DFT-PBEsol predicts that MgTaRu2 (space group P4/mmm) has an elastic tensor component C13 of 108.6 GPa, an elastic tensor component C33 of 253.8 GPa, an elastic tensor component C44 of 80.38 GPa, a ν (Hill average) of 0.282, a polycrystalline longitudinal elastic wave velocity vl of 5.267 km s⁻¹ and an aggregate shear-wave velocity VS of 2.902 km s⁻¹.

DFT-r2SCAN gives RuTaGe (space group No. 187) an elastic tensor component C13 of 105.3 GPa, an elastic tensor component C33 of 421.1 GPa, an elastic tensor component C44 of 67.04 GPa, a ν (Hill average) of 0.327, a polycrystalline longitudinal elastic wave velocity vl of 5.289 km s⁻¹ and an aggregate shear-wave velocity VS of 2.680 km s⁻¹.

DFT-r2SCAN predicts that Pt9FeW2 (space group No. 123) has an elastic tensor component C13 of 225.7 GPa, an elastic tensor component C33 of 358.5 GPa, an elastic tensor component C44 of 106.2 GPa, a largest on-site spin moment of 3.493 μB, a ν (Hill average) of 0.350 and a polycrystalline longitudinal elastic wave velocity vl of 4.444 km s⁻¹.

DFT-r2SCAN predicts that RbCdCl2Br (space group P4/mmm) has an elastic tensor component C13 of 18.69 GPa, an elastic tensor component C33 of 59.45 GPa, an elastic tensor component C44 of 11.00 GPa, a ν (Hill average) of 0.306, a polycrystalline longitudinal elastic wave velocity vl of 3.735 km s⁻¹ and an aggregate shear-wave velocity VS of 1.974 km s⁻¹.

DFT-PBEsol gives Ga4Fe5Mn (space group No. 123) an elastic tensor component C13 of 165.6 GPa, an elastic tensor component C33 of 281.6 GPa, an elastic tensor component C44 of 146.0 GPa, a largest on-site spin moment of 2.021 μB, a ν (Hill average) of 0.296 and a polycrystalline longitudinal elastic wave velocity vl of 6.108 km s⁻¹.

DFT-r2SCAN gives BaSn3O4 (space group P-62c) an elastic tensor component C13 of 20.41 GPa, an elastic tensor component C33 of 136.8 GPa, an elastic tensor component C44 of 34.22 GPa, a ν (Hill average) of 0.263, a polycrystalline longitudinal elastic wave velocity vl of 3.481 km s⁻¹ and an aggregate shear-wave velocity VS of 1.975 km s⁻¹.

DFT-r2SCAN predicts that TiCr2Ag9 (space group P4/mmm) has an elastic tensor component C13 of 91.93 GPa, an elastic tensor component C33 of 113.4 GPa, an elastic tensor component C44 of 42.21 GPa, a largest on-site spin moment of 4.174 μB, a ν (Hill average) of 0.388 and a polycrystalline longitudinal elastic wave velocity vl of 3.823 km s⁻¹.

r2SCAN+rVV10 gives H4PbNCl3 (space group No. 146) an elastic tensor component C13 of 24.57 GPa, an elastic tensor component C33 of 40.60 GPa, an elastic tensor component C44 of 10.95 GPa, a ν (Hill average) of 0.401, a polycrystalline longitudinal elastic wave velocity vl of 3.413 km s⁻¹ and an aggregate shear-wave velocity VS of 1.386 km s⁻¹.